Simulation summary

Task: estimate the HSE06 result for SrPbBi2 in P4/mmm.
Answer: lowest zone-center optical phonon frequency (negative if imaginary) 26.12 cm⁻¹

Task: estimate the MACE-MPA-0 (machine-learned potential) result for Hf3NbCu4 in P4/mmm.
Answer: lowest zone-center optical phonon frequency (negative if imaginary) 56.67 cm⁻¹

Task: estimate the MACE-MPA-0 (machine-learned potential) result for ZrTlAl2 in P4/mmm.
Answer: lowest zone-center optical phonon frequency (negative if imaginary) 101.6 cm⁻¹

Task: estimate the PET-OMAD-S (machine-learned potential) result for Nb2PbC in P63/mmc.
Answer: lowest zone-center optical phonon frequency (negative if imaginary) 44.40 cm⁻¹

Task: estimate the PET-OMAD-S (machine-learned potential) result for ZrSi6C3Ge4 in Imm2.
Answer: lowest zone-center optical phonon frequency (negative if imaginary) 18.50 cm⁻¹

Task: estimate the MACE-MPA-0 (machine-learned potential) result for In5Ga2SbN8 in P3m1.
Answer: lowest zone-center optical phonon frequency (negative if imaginary) 22.37 cm⁻¹

Task: estimate the PET-OMat-S (machine-learned potential) result for Ag4CuAuNb2Te8 in I-4m2.
Answer: lowest zone-center optical phonon frequency (negative if imaginary) 22.19 cm⁻¹

Task: estimate the SevenNet-l3i5 (machine-learned potential) result for RbYIn2Br6 in R3.
Answer: lowest zone-center optical phonon frequency (negative if imaginary) 28.12 cm⁻¹

Q: What does MACE-MPA-0 (machine-learned potential) give for CoPt3Ni2Si3 in Imm2?
A: The lowest zone-center optical phonon frequency (negative if imaginary) is -30.42 cm⁻¹.

Task: estimate the PBEsol result for Mg4IrPdIn2 in P-6m2.
Answer: lowest zone-center optical phonon frequency (negative if imaginary) 59.09 cm⁻¹

Task: estimate the SevenNet-l3i5 (machine-learned potential) result for In2SiO in I-42d.
Answer: lowest zone-center optical phonon frequency (negative if imaginary) 66.73 cm⁻¹

Q: What does PET-OMat-S (machine-learned potential) give for Nb6MnAl in Pm-3?
A: The lowest zone-center optical phonon frequency (negative if imaginary) is 109.6 cm⁻¹.

Q: What does PET-MAD-S 1.6 (machine-learned potential) give for La2ScTe in Cmme?
A: The lowest zone-center optical phonon frequency (negative if imaginary) is -102.6 cm⁻¹.

Task: estimate the PBEsol result for Mg2GaVO6 in R3.
Answer: lowest zone-center optical phonon frequency (negative if imaginary) 148.5 cm⁻¹, orientationally averaged electronic relative permittivity ε_r,∞ 5.127, direction-averaged n(0) 2.264 and birefringence Δn (n_e − n_o) -0.244

Q: What does PBEsol give for K2HfTaO6 in P4/mmm?
A: The lowest zone-center optical phonon frequency (negative if imaginary) is 46.77 cm⁻¹.

Task: estimate the HSE06 result for Zr2GeAs3 in P-4m2.
Answer: lowest zone-center optical phonon frequency (negative if imaginary) 56.18 cm⁻¹

Task: estimate the PET-OMat-S (machine-learned potential) result for Zn4GeTeSe4 in I4/m.
Answer: lowest zone-center optical phonon frequency (negative if imaginary) -91.78 cm⁻¹

Task: estimate the r2SCAN result for alpha-NbO2 (under +3.6% shear between [001] and [110]).
Answer: lowest zone-center optical phonon frequency (negative if imaginary) 72.38 cm⁻¹

Q: What does MACE-MPA-0 (machine-learned potential) give for Ni2AuIn in F-43m?
A: The lowest zone-center optical phonon frequency (negative if imaginary) is 97.86 cm⁻¹.

Task: estimate the MACE-MPA-0 (machine-learned potential) result for Al6NAs5 in R3.
Answer: lowest zone-center optical phonon frequency (negative if imaginary) 79.35 cm⁻¹

Q: What does PET-OMat-S (machine-learned potential) give for MnFe3Pt in I4mm?
A: The lowest zone-center optical phonon frequency (negative if imaginary) is 109.7 cm⁻¹.

Q: What does EAM (force field) give for FeCo2Pd in P4/mmm?
A: The lowest zone-center optical phonon frequency (negative if imaginary) is 157.5 cm⁻¹.

Q: What does MEAM (force field) give for FeCo4Ni2 in R3m (remark: doubtful: the cell isn't fully relaxed)?
A: The lowest zone-center optical phonon frequency (negative if imaginary) is 67.03 cm⁻¹.

Task: estimate the PET-MAD-S 1.6+D3(BJ) (machine-learned potential) result for ordered Hg0.25Mg0.75S0.75Te0.25 in P3m1.
Answer: lowest zone-center optical phonon frequency (negative if imaginary) 30.17 cm⁻¹